r²SCAN+U+rVV10 gives rhombohedral Cs2CaNiCl6 in R-3m a calculated electronic band gap of 3.30 eV.